DFT results

Calculations on the complex formed by substitutional In and substitutional Ga in diamond-cubic germanium (space group Fd-3m) with HSE06 yield a binding energy of the complex (isolated defects minus complex) for Fermi level at the valence band maximum of -0.07 eV, a binding energy of the complex (isolated defects minus complex) for Fermi level in the middle of the gap of -0.58 eV, a binding energy of the complex (isolated defects minus complex) for Fermi level at the conduction band minimum of -0.59 eV and a binding energy of the complex (isolated defects minus complex) for neutral defects of -0.07 eV.
Calculations on the complex formed by the H interstitial and S-site P in 2H-molybdenum disulfide with HSE06 yield a binding energy of the complex (isolated defects minus complex) for P_S′ + H_i^• -> (P_S–H_i)^× of 1.74 eV.
Calculations on the complex formed by the C interstitial and the C interstitial in diamond cubic silicon (space group Fd-3m) with r2SCAN yield a binding energy of the complex (isolated defects minus complex) for C_i^× + C_i^× -> (C_i–C_i)^× of 3.03 eV.
With PBE0, we obtain for the complex formed by O-site C and Si-site Al in α-quartz silica (space group P3221) (remark: Al_Si–C_O(-1) is lower with its parts further apart) a binding energy of the complex (isolated defects minus complex) for Al_Si′ + C_O^× -> (Al_Si–C_O)′ of -0.42 eV.
With HSE06, we obtain for As on C's site next to P on C's site in C (space group Fd-3m) a binding energy of the complex (isolated defects minus complex) for Fermi level in the middle of the gap of -2.92 eV.
With HSE06, we obtain for the complex formed by O-site N and Al-site Mg in rhombohedral lanthanum aluminate (space group R-3c) (remark: Mg_Al–N_O(0) is lower with its parts further apart) a binding energy of the complex (isolated defects minus complex) for neutral defects of 1.13 eV.
Calculations on the complex formed by Ge-site Y and Ge-site Y in alpha-quartz germanium dioxide with PBE0 (remark: Y_Ge can rearrange into a lower defect) yield a binding energy of the complex (isolated defects minus complex) for Y_Ge^× + Y_Ge^× -> (Y_Ge–Y_Ge)^× of 2.70 eV.
With HSE06, we obtain for the complex formed by Zr-site Sr and O-site Cl in m-zirconia (remark: the host may rearrange around Sr_Zr(0)) a binding energy of the complex (isolated defects minus complex) for neutral defects of 4.13 eV.
With HSE06, we obtain for the complex formed by O-site C and Hf-site Ba in baddeleyite-type hafnium oxide a binding energy of the complex (isolated defects minus complex) for Ba_Hf′′ + C_O^•••• -> (Ba_Hf–C_O)^•• of 3.64 eV and a binding energy of the complex (isolated defects minus complex) for Ba_Hf′′ + C_O′′ -> (Ba_Hf–C_O)′′′′ of -1.74 eV.
With HSE06, we obtain for the complex formed by an O monovacancy and Al-site Hf in theta-alumina (remark: Hf_Al–v_O(+3) is lower with its parts further apart) a binding energy of the complex (isolated defects minus complex) for Hf_Al^• + V_O^•• -> (Hf_Al–V_O)^••• of -1.27 eV.
Calculations on the complex formed by an O monovacancy and Ga-site Ge in monoclinic gallium oxide with HSE06 yield a binding energy of the complex (isolated defects minus complex) for Ge_Ga^• + V_O^× -> (Ge_Ga–V_O)^• of 0.42 eV.